First-principles data

optB88-vdW//rev-vdW-DF2 predicts that CH2CNC(a) → CH2C(a) + CN(a) on the rhodium (111) surface (remark: the same calculation in rev-vdW-DF2 missed its lab check) has an activation barrier from the adsorbed reactant of 0.55 eV.
r2SCAN+rVV10 predicts that a polar o-phase (Pca21) Hf0.5Zr0.5O2 (001) film with 6 layers of metal ions and vacuum on both sides (polarization along c, alternating Hf and Zr planes, 1 F⁻ adsorbed on the positive surface and as many O replaced by F on the negative surface per 26 Å² cell) (remark: not checked against measurements) has a change from the bulk in the spacing between cation layers 1 and 2 (counted from the polarization's positive face) of -5.5 %, a change from the bulk in the spacing between cation layers 2 and 3 (counted from the polarization's positive face) of -0.7 %, a change from the bulk in the spacing between cation layers 3 and 4 (counted from the polarization's positive face) of -0.7 %, a change from the bulk in the spacing between cation layers 4 and 5 (counted from the polarization's positive face) of 0.5 % and a change from the bulk in the spacing between cation layers 5 and 6 (counted from the polarization's positive face) of -1.0 %.
r2SCAN+rVV10 gives HF on an a-HfO2 slab with a surface density of 6.7 F per nm² (intact molecule, surface coverage 0.84 nm^-2) (remark: one small patch, and a learned potential made the glass; the surface is metastable, as it has a lower form; at best metastable, as a reacted form is lower in r2SCAN+rVV10; a bond of the surface opens) a net Bader charge on the adsorbate of -0.01 e and a vacuum level shift on adsorption of 0.17 eV.
r2SCAN + T-matrix and Boltzmann transport gives N on O's site in α-Al2O3 (space group R-3c) (neutral, 1 unpaired electron, 1e20 defects/cm³, averaged over directions) (remark: this method missed its lab check; leaves out scattering by the defect's spin or reorientation) a lattice thermal conductivity at 200 K of 73.7 W/(m K), a lattice thermal conductivity at 400 K of 26.4 W/(m K) and a lattice thermal conductivity at 600 K of 16.8 W/(m K).
r2SCAN+rVV10 predicts that antipolar orthorhombic (Pbca) HfO2 with Al on 12.5% of the cation sites and compensating vacancies on 3.12% of the O sites, with the dopants clustered on neighbouring sites (fully relaxed Hf28Al4O62 supercell) (remark: not checked against measurements) has a theoretical band gap (counting any defect levels) of 4.49 eV.
transition-state theory with Eckart tunneling on PW6B95-D3(BJ)//ωB97X-D3(BJ) predicts that the homogeneous gas-phase protolytic reaction between Zn(C2H5)2 and CH3OH producing Zn(C2H5)(CH3O) and C2H6 (remark: the same calculation in ωB97M-V missed its lab check on rates) has a log10 of the rate constant in cm³ molecule⁻¹ s⁻¹ (100 °C, high-pressure limit) of -22.6, a log10 of the rate constant in cm³ molecule⁻¹ s⁻¹ (200 °C, high-pressure limit) of -20.9, a log10 of the rate constant in cm³ molecule⁻¹ s⁻¹ (300 °C, high-pressure limit) of -19.7 and a log10 of the rate constant in cm³ molecule⁻¹ s⁻¹ (400 °C, high-pressure limit) of -18.9.
CCSD(T)//ωB97X-D3(BJ) gives the gas-phase dissociative electron attachment e⁻ + TeOCl → TeO + Cl⁻ (remark: not checked against measurements) a thermochemical threshold energy at 0 K of -1.01 eV.
r2SCAN+rVV10 gives polar o-HfO2 with 6.25% of the cations replaced by Sc and 1.56% of the O sites left vacant as compensation ((111) thin film under 0% biaxial strain, one quasirandom Hf30Sc2O63 supercell) a mean Born effective charge of Sc of 3.90 e, a mean Born effective charge of Hf of 5.17 e and a mean Born effective charge of O of -2.59 e.